Within r²SCAN, NbSiTa (Fmmm) is found to have an unscreened Drude plasma frequency ħω_p of 3.41 eV, a lowest of the three principal unscreened plasma energies of 3.00 eV, a position of the lowest plasmon resonance of 20.81 eV, a percentage of solar radiation absorbed by an opaque slab of 44 %, a T_vis of a 10 nm film of 18 % and a bandwidth of hyperbolic dispersion of 0.00 eV.

Within r²SCAN, Nb5RhTi2 (Pbam) is found to have an unscreened Drude plasma frequency ħω_p of 5.06 eV, a lowest of the three principal unscreened plasma energies of 3.68 eV, a position of the lowest plasmon resonance of 10.72 eV, a quasi-static Q_LSPR (−ε1/ε2) at 633 nm of 0.37, a percentage of solar radiation absorbed by an opaque slab of 32 % and a T_vis of a 10 nm film of 20 %.

Pd2ScY (P4/mmm) was studied in r²SCAN, where its unscreened Drude plasma frequency ħω_p equals 6.34 eV, its position of the lowest plasmon resonance equals 11.11 eV, its quasi-static Q_LSPR (−ε1/ε2) at 633 nm equals 0.79, its percentage of solar radiation absorbed by an opaque slab equals 39 %, its T_vis of a 10 nm film equals 52 % and its bandwidth of hyperbolic dispersion equals 0.00 eV.

Within r²SCAN, ZrCrP (I4/mmm) is found to have an unscreened Drude plasma frequency ħω_p of 3.16 eV, a lowest of the three principal unscreened plasma energies of 2.87 eV, a position of the lowest plasmon resonance of 19.29 eV, a percentage of solar radiation absorbed by an opaque slab of 47 %, a T_vis of a 10 nm film of 20 % and a bandwidth of hyperbolic dispersion of 0.00 eV.

AuC2Hf4Sb (P-6m2) was studied in r²SCAN, where its unscreened Drude plasma frequency ħω_p equals 3.89 eV, its lowest of the three principal unscreened plasma energies equals 3.12 eV, its position of the lowest plasmon resonance equals 17.66 eV, its quasi-static Q_LSPR (−ε1/ε2) at 633 nm equals 0.30, its percentage of solar radiation absorbed by an opaque slab equals 41 % and its T_vis of a 10 nm film equals 33 %.

ErCoGe2 (Cmcm) was studied in r²SCAN, where its unscreened Drude plasma frequency ħω_p equals 4.76 eV, its lowest of the three principal unscreened plasma energies equals 2.77 eV, its position of the lowest plasmon resonance equals 16.92 eV, its percentage of solar radiation absorbed by an opaque slab equals 47 %, its T_vis of a 10 nm film equals 37 % and its bandwidth of hyperbolic dispersion equals 0.00 eV.

AlBaGe (P6_3/mmc) was studied in r²SCAN, where its unscreened Drude plasma frequency ħω_p equals 3.36 eV, its lowest of the three principal unscreened plasma energies equals 2.40 eV, its position of the lowest plasmon resonance equals 11.26 eV, its percentage of solar radiation absorbed by an opaque slab equals 60 %, its T_vis of a 10 nm film equals 31 % and its bandwidth of hyperbolic dispersion equals 0.15 eV.

Within r²SCAN, As4Pd2Rh2Sr3 (P-3m1) is found to have an unscreened Drude plasma frequency ħω_p of 4.39 eV, a lowest of the three principal unscreened plasma energies of 0.33 eV, a position of the lowest plasmon resonance of 14.05 eV, a percentage of solar radiation absorbed by an opaque slab of 49 %, a T_vis of a 10 nm film of 43 % and a bandwidth of hyperbolic dispersion of 0.37 eV.

Within r²SCAN, InLa2Ni2 (Cmmm) is found to have an unscreened Drude plasma frequency ħω_p of 3.78 eV, a lowest of the three principal unscreened plasma energies of 2.58 eV, a position of the lowest plasmon resonance of 11.62 eV, a quasi-static Q_LSPR (−ε1/ε2) at 633 nm of 0.19, a percentage of solar radiation absorbed by an opaque slab of 40 % and a T_vis of a 10 nm film of 24 %.

Within r²SCAN, AuGa2SnSr (Imm2) is found to have an unscreened Drude plasma frequency ħω_p of 4.73 eV, a lowest of the three principal unscreened plasma energies of 4.11 eV, a position of the lowest plasmon resonance of 12.40 eV, a quasi-static Q_LSPR (−ε1/ε2) at 633 nm of 0.09, a percentage of solar radiation absorbed by an opaque slab of 38 % and a T_vis of a 10 nm film of 24 %.

FeRh4Ti5 (P4/mmm) was studied in r²SCAN, where its unscreened Drude plasma frequency ħω_p equals 3.89 eV, its lowest of the three principal unscreened plasma energies equals 3.83 eV, its position of the lowest plasmon resonance equals 10.95 eV, its percentage of solar radiation absorbed by an opaque slab equals 42 %, its T_vis of a 10 nm film equals 26 % and its bandwidth of hyperbolic dispersion equals 0.00 eV.

Within r²SCAN, AuBi4Pd5 (I4) is found to have an unscreened Drude plasma frequency ħω_p of 4.47 eV, a quasi-static Q_LSPR (−ε1/ε2) at 633 nm of 0.59, a percentage of solar radiation absorbed by an opaque slab of 29 %, a T_vis of a 10 nm film of 18 %, a bandwidth of hyperbolic dispersion of 0.00 eV and an average interband ε₂ between 800 and 2500 nm of 60.

GeHfTa (Pnma) was studied in r²SCAN, where its unscreened Drude plasma frequency ħω_p equals 3.28 eV, its lowest of the three principal unscreened plasma energies equals 2.58 eV, its position of the lowest plasmon resonance equals 19.53 eV, its percentage of solar radiation absorbed by an opaque slab equals 47 %, its T_vis of a 10 nm film equals 24 % and its bandwidth of hyperbolic dispersion equals 0.00 eV.

Within r²SCAN, CaInPdPt (F-43m) is found to have an unscreened Drude plasma frequency ħω_p of 6.30 eV, a position of the lowest plasmon resonance of 11.74 eV, a quasi-static Q_LSPR (−ε1/ε2) at 633 nm of 1.3, a percentage of solar radiation absorbed by an opaque slab of 28 %, a T_vis of a 10 nm film of 47 % and an average interband ε₂ between 800 and 2500 nm of 34.

La2Rh3 (Cmce) was studied in r²SCAN, where its unscreened Drude plasma frequency ħω_p equals 2.86 eV, its lowest of the three principal unscreened plasma energies equals 1.86 eV, its position of the lowest plasmon resonance equals 10.11 eV, its percentage of solar radiation absorbed by an opaque slab equals 42 %, its T_vis of a 10 nm film equals 18 % and its bandwidth of hyperbolic dispersion equals 0.00 eV.

Hf2Pd5Pt (Pbam) was studied in r²SCAN, where its unscreened Drude plasma frequency ħω_p equals 2.48 eV, its position of the lowest plasmon resonance equals 9.77 eV, its percentage of solar radiation absorbed by an opaque slab equals 46 %, its T_vis of a 10 nm film equals 9 %, its bandwidth of hyperbolic dispersion equals 0.00 eV and its average interband ε₂ between 800 and 2500 nm equals 6.8.

CaPt3Ge (P4mm) was studied in r²SCAN, where its unscreened Drude plasma frequency ħω_p equals 4.58 eV, its lowest of the three principal unscreened plasma energies equals 4.23 eV, its position of the lowest plasmon resonance equals 9.09 eV, its quasi-static Q_LSPR (−ε1/ε2) at 633 nm equals 0.39, its percentage of solar radiation absorbed by an opaque slab equals 39 % and its T_vis of a 10 nm film equals 21 %.

Within r²SCAN, VRhIr2 (Cmcm) is found to have an unscreened Drude plasma frequency ħω_p of 4.92 eV, a lowest of the three principal unscreened plasma energies of 4.55 eV, a percentage of solar radiation absorbed by an opaque slab of 34 %, a T_vis of a 10 nm film of 6 %, a bandwidth of hyperbolic dispersion of 0.00 eV and an average interband ε₂ between 800 and 2500 nm of 43.

CuSeY2 (Cmcm) was studied in r²SCAN, where its unscreened Drude plasma frequency ħω_p equals 3.00 eV, its lowest of the three principal unscreened plasma energies equals 1.78 eV, its position of the lowest plasmon resonance equals 14.93 eV, its quasi-static Q_LSPR (−ε1/ε2) at 633 nm equals 0.62, its percentage of solar radiation absorbed by an opaque slab equals 46 % and its T_vis of a 10 nm film equals 56 %.

Within r²SCAN, PtZnSi (Pnma) is found to have an unscreened Drude plasma frequency ħω_p of 4.70 eV, a lowest of the three principal unscreened plasma energies of 4.25 eV, a position of the lowest plasmon resonance of 18.70 eV, a quasi-static Q_LSPR (−ε1/ε2) at 633 nm of 0.27, a percentage of solar radiation absorbed by an opaque slab of 40 % and a T_vis of a 10 nm film of 30 %.

Within r²SCAN, CrCuAu6 (P4/mmm) is found to have an unscreened Drude plasma frequency ħω_p of 5.79 eV, a lowest of the three principal unscreened plasma energies of 5.58 eV, a quasi-static Q_LSPR (−ε1/ε2) at 633 nm of 1.1, a percentage of solar radiation absorbed by an opaque slab of 28 %, a T_vis of a 10 nm film of 37 % and a bandwidth of hyperbolic dispersion of 0.00 eV.

HfRu2Ti (P4/mmm) was studied in r²SCAN, where its unscreened Drude plasma frequency ħω_p equals 4.42 eV, its position of the lowest plasmon resonance equals 10.68 eV, its percentage of solar radiation absorbed by an opaque slab equals 45 %, its T_vis of a 10 nm film equals 13 %, its bandwidth of hyperbolic dispersion equals 0.00 eV and its average interband ε₂ between 800 and 2500 nm equals 21.

Ni3Se2Te4 (C2/m) was studied in r²SCAN, where its unscreened Drude plasma frequency ħω_p equals 3.78 eV, its lowest of the three principal unscreened plasma energies equals 3.15 eV, its position of the lowest plasmon resonance equals 18.94 eV, its quasi-static Q_LSPR (−ε1/ε2) at 633 nm equals 0.39, its percentage of solar radiation absorbed by an opaque slab equals 37 % and its T_vis of a 10 nm film equals 23 %.

Within r²SCAN, Cu2Mg6Sr (P4/mmm) is found to have an unscreened Drude plasma frequency ħω_p of 6.38 eV, a lowest of the three principal unscreened plasma energies of 5.60 eV, a position of the lowest plasmon resonance of 10.59 eV, a quasi-static Q_LSPR (−ε1/ε2) at 633 nm of 1.6, a percentage of solar radiation absorbed by an opaque slab of 17 % and a T_vis of a 10 nm film of 28 %.